Simulation summary

Within GGA-PBEsol, In replacing Ti (site 2 of 2) in HfO<sub>8</sub>Ti<sub>2</sub>W (Cmm2) (1 in 4) (remark: doubtful) is found to have a D(E) averaged from about 0.4 eV below to about 0.4 eV above E<sub>F</sub> of 0.367 states/eV per atom, a spin polarization near the Fermi level of 12.06 % and a maximum site-projected spin moment of 0.128 μ_B.
ordered Hf<sub>0.25</sub>Ti<sub>0.75</sub>Si (Pmmm) was studied in r²SCAN, where its D(E) averaged from about 0.4 eV below to about 0.4 eV above E<sub>F</sub> equals 0.504 states/eV per atom.
Within GGA-PBE, C replacing N (next to 4 Nb and 2 Ta) in ordered Ta<sub>0.5</sub>Nb<sub>0.5</sub>N (Pmm2) (6.25% C) (remark: doubtful) is found to have a D(E) averaged from about 0.4 eV below to about 0.4 eV above E<sub>F</sub> of 0.171 states/eV per atom.
Pd substituting for Au in AuAgHg2 (Pmm2) (under -1.5% of biaxial strain in the (001) plane (on the ordered crystal's own axes), 12.5% Pd) was studied in GGA-PBEsol, where its D(E) averaged from about 0.4 eV below to about 0.4 eV above E<sub>F</sub> equals 0.312 states/eV per atom.
Within WC, MoN<sub>2</sub>Zr (P-6m2) is found to have a D(E) averaged from about 0.4 eV below to about 0.4 eV above E<sub>F</sub> of 0.285 states/eV per atom.
A neutral Pd vacancy (site 1 of 2) in Pd3Cu (I4/mmm) (32-atom cell) was studied in r²SCAN (remark: doubtful), where its D(E) averaged from about 0.4 eV below to about 0.4 eV above E<sub>F</sub> equals 0.980 states/eV per atom.
Within GGA-PBEsol, Mn replacing Fe (site 1 of 2) in B<sub>4</sub>CoFe<sub>3</sub> (Amm2) (1 in 9) is found to have a D(E) averaged from about 0.4 eV below to about 0.4 eV above E<sub>F</sub> of 0.707 states/eV per atom, a spin polarization near the Fermi level of -39.74 %, a total magnetization of the cell of 9.866 μ_B and a maximum site-projected spin moment of 1.781 μ_B.
HfZrTiN3 (C2) was studied in WC, where its D(E) averaged from about 0.4 eV below to about 0.4 eV above E<sub>F</sub> equals 0.396 states/eV per atom.